Computed values

1. amorphous phase of In-Ga-Zn-O with 5:1:6 cation stoichiometry, Zn atom (bonded to 4 O; 3.67 Å from the defect) at an O vacancy holding one H (charge +1; as H on metal; the missing O was bonded to 2 In and 1 Ga; nearest metals Ga at 1.8 Å, In at 2.5 Å, In at 2.5 Å, Zn at 3.2 Å and In at 3.6 Å): DFT (r2SCAN) (remark: such values missed their lab check; a learned potential made the glass) ⁶⁷Zn quadrupolar coupling constant C_Q 19.2 MHz, asymmetry parameter of the nuclear quadrupole interaction 0.48